Computed values

crystal & space group & functional & remark & computed bandgap [eV] & measured \\
\hline
Na6BaCa3Nb2P8 & P-3m1 & HSE06 & - & 1.25 & - \\
Bi4Se3 & R-3m & HSE06+D3 & - & 0.00 & - \\
Ca2AsF3 & P222_1 & HSE06 & - & 1.18 & - \\
CdSb2 & Pna2_1 & HSE06 & - & 1.19 & - \\
WTeSe & P-3m1 & r2SCAN+rVV10 & - & 0.58 & - \\
magnesium phosphide & P-3m1 & HSE06 & - & 1.84 & Mg3P2 (Ia-3): band gap = 1.6 eV (approximate value) \\
LiMn4Ge3Te8 & P4mm & r²SCAN & - & 0.00 & - \\
bismuth oxysulfide & Pnnm & an optimally tuned hybrid with spin-orbit coupling & - & 1.31 & - \\
Na2CuTiO4 & P-1 & r2SCANh & - & 2.88 & - \\
RbPrSiSe4 & P2_1 & HSE06 & 4f levels left out & 2.97 & - \\
CsLaTe2 & R-3m & HSE06 & - & 2.21 & - \\
HgZnS2 & I-42d & HSE06+D3 & - & 1.72 & - \\